{"formula": "Cd3HgS4", "sg": "Cm", "xc": "Stillinger-Weber (force field)", "V/N [Å3/atom]": 24.9}
{"formula": "HfZr3Si3Ge", "sg": "Pm, no. 6", "xc": "WC", "V/N [Å3/atom]": 17.6}
{"formula": "Ta2NbCN2", "sg": "Amm2, no. 38", "xc": "PET-OMAD-S (machine-learned potential)", "V/N [Å3/atom]": 11.5}
{"formula": "WTeS", "sg": "C2/m", "xc": "PBE+D3(BJ)", "V/N [Å3/atom]": 21.1}
{"formula": "GeSi3C3Sn", "sg": "Cm, no. 8", "xc": "GGA-PBEsol", "V/N [Å3/atom]": 13.8}
{"formula": "half-Heusler TaCoSb", "xc": "GGA-PBE", "V/N [Å3/atom]": 17.7}
{"formula": "ZnInAlO4", "sg": "R3m", "xc": "r²SCAN", "V/N [Å3/atom]": 11.2}
{"formula": "Pb3GeSn2", "sg": "P3m1, no. 156", "xc": "PET-OMAD-S (machine-learned potential)", "V/N [Å3/atom]": 35.9}
{"formula": "Cu5Ag3", "sg": "I4/mmm, no. 139", "xc": "r2SCAN+D3(BJ)-ATM", "V/N [Å3/atom]": 13.6}
{"formula": "In3AlN4", "sg": "Cm, no. 8", "xc": "GGA-PBEsol", "V/N [Å3/atom]": 14.1}
{"formula": "Sr2SeS", "sg": "P4/mmm, no. 123", "xc": "GGA-PBE", "V/N [Å3/atom]": 29.6}
{"formula": "ScAl3N4", "sg": "P-43m, no. 215", "xc": "GGA-PBE", "V/N [Å3/atom]": 11.6}
{"formula": "Hf2TaC3", "sg": "Immm", "xc": "PET-OMAD-S (machine-learned potential)", "V/N [Å3/atom]": 11.7}
{"formula": "Sr7CaIn2Bi2", "sg": "Fmm2, no. 42", "xc": "GGA-PBE", "V/N [Å3/atom]": 40.5}
{"formula": "Na6B2Se5S", "sg": "P1, no. 1", "xc": "r2SCAN+D3(BJ)", "V/N [Å3/atom]": 22.1}
{"formula": "AlGaN2", "sg": "P3m1", "xc": "GGA-PBEsol", "V/N [Å3/atom]": 10.9}